{"formula": "Be2Sn2AsP3", "sg": "C2, No. 5", "xc": "DFT-r2SCAN", "electronic contribution to the dielectric constant from r2SCAN": 10.18}
{"formula": "SiB3", "sg": "Imma, No. 74", "xc": "DFT-r2SCAN", "electronic contribution to the dielectric constant from r2SCAN": 10.35}
{"formula": "pyrochlore Y2Ti2O7", "xc": "DFT-r2SCAN", "electronic contribution to the dielectric constant from r2SCAN": 5.38}
{"formula": "SrBi2O6", "sg": "P-31m", "xc": "DFT-r2SCAN", "electronic contribution to the dielectric constant from r2SCAN": 4.06}